{"formula": "cubic NaBaHgSb", "sg": "F-43m, No. 216", "xc": "DFT-LDA", "shear modulus (Hill average) [GPa]": 13.76, "Young's modulus (Hill average) [GPa]": 36.95, "elastic constant C11 [GPa]": 64.54, "elastic constant C12 [GPa]": 26.45, "elastic constant C44 [GPa]": 11.04}
{"formula": "tetragonal YLu2Hg3", "sg": "P4/mmm, No. 123", "xc": "SevenNet-l3i5 (machine-learned potential)", "shear modulus (Hill average) [GPa]": 14.16, "Young's modulus (Hill average) [GPa]": 39.78, "elastic constant C11 [GPa]": 80.94, "elastic constant C12 [GPa]": 63.24, "elastic constant C13 [GPa]": 63.70, "elastic constant C33 [GPa]": 81.59}
{"formula": "trigonal Ti9Cd3CN2", "sg": "P-3m1, No. 164", "xc": "MACE-MPA-0 (machine-learned potential)", "shear modulus (Hill average) [GPa]": 68.83, "Young's modulus (Hill average) [GPa]": 175.8, "elastic constant C11 [GPa]": 226.5, "elastic constant C12 [GPa]": 86.25, "elastic constant C13 [GPa]": 80.98, "elastic constant C33 [GPa]": 234.2}
{"formula": "ZnSiPSb", "sg": "Cc", "case": "on the lattice of ZnSiPAs", "xc": "MACE-MPA-0 (machine-learned potential)", "shear modulus (Hill average) [GPa]": 24.42, "Young's modulus (Hill average) [GPa]": 68.70, "Poisson's ratio (Hill average)": 0.407, "longitudinal speed of sound in a polycrystal [km/s]": 5.626, "transverse speed of sound in a polycrystal [km/s]": 2.230, "elastic Debye temperature [K]": 273.5}
{"formula": "Sr3Tl", "sg": "P4/mmm", "case": "on the lattice of Sr3Al", "xc": "r²SCAN", "shear modulus (Hill average) [GPa]": 12.19, "Young's modulus (Hill average) [GPa]": 30.54, "elastic constant C11 [GPa]": 40.90, "elastic constant C12 [GPa]": 7.51, "elastic constant C13 [GPa]": 15.33, "elastic constant C33 [GPa]": 28.03}
{"formula": "cubic Mg2GeS4", "sg": "Fd-3m, No. 227", "xc": "GGA-PBEsol", "shear modulus (Hill average) [GPa]": 36.72, "Young's modulus (Hill average) [GPa]": 94.89, "elastic constant C11 [GPa]": 112.4, "elastic constant C12 [GPa]": 57.81, "elastic constant C44 [GPa]": 44.77}
{"formula": "Co2NiCu2", "sg": "R-3m", "xc": "EAM (force field)", "shear modulus (Hill average) [GPa]": 63.54, "Young's modulus (Hill average) [GPa]": 166.8, "elastic constant C11 [GPa]": 263.3, "elastic constant C12 [GPa]": 107.5, "elastic constant C13 [GPa]": 80.70, "elastic constant C33 [GPa]": 270.6}
{"formula": "monoclinic TlSeO2F", "sg": "P21/m, No. 11", "xc": "SevenNet-0 (machine-learned potential)", "shear modulus (Hill average) [GPa]": 3.81, "Young's modulus (Hill average) [GPa]": 10.12, "Poisson's ratio (Hill average)": 0.328, "longitudinal speed of sound in a polycrystal [km/s]": 1.732, "transverse speed of sound in a polycrystal [km/s]": 0.876, "elastic Debye temperature [K]": 103.8}
{"formula": "orthorhombic Ga3AlPSb3", "sg": "Pmm2, No. 25", "xc": "GGA-PBEsol", "shear modulus (Hill average) [GPa]": 33.62, "Young's modulus (Hill average) [GPa]": 84.61, "Poisson's ratio (Hill average)": 0.259, "Vickers hardness (empirical estimate) [GPa]": 5.076, "longitudinal speed of sound in a polycrystal [km/s]": 4.550, "transverse speed of sound in a polycrystal [km/s]": 2.597}
{"formula": "Mn5Co", "sg": "P-62m", "xc": "MACE-MPA-0 (machine-learned potential)", "shear modulus (Hill average) [GPa]": 77.37, "Young's modulus (Hill average) [GPa]": 203.3, "elastic constant C11 [GPa]": 313.5, "elastic constant C12 [GPa]": 158.2, "elastic constant C13 [GPa]": 82.57, "elastic constant C33 [GPa]": 365.4}
{"formula": "monoclinic Sc3SbO3", "sg": "C2/m, No. 12", "xc": "SevenNet-l3i5 (machine-learned potential)", "shear modulus (Hill average) [GPa]": 20.86, "Young's modulus (Hill average) [GPa]": 57.68, "Poisson's ratio (Hill average)": 0.383, "longitudinal speed of sound in a polycrystal [km/s]": 4.924, "transverse speed of sound in a polycrystal [km/s]": 2.147, "elastic Debye temperature [K]": 286.7}
{"formula": "tetragonal La2NdAg", "sg": "I4/mmm, No. 139", "xc": "PET-OMat-S (machine-learned potential)", "shear modulus (Hill average) [GPa]": 17.61, "Young's modulus (Hill average) [GPa]": 44.48, "elastic constant C11 [GPa]": 57.12, "elastic constant C12 [GPa]": 19.24, "elastic constant C13 [GPa]": 24.81, "elastic constant C33 [GPa]": 35.15}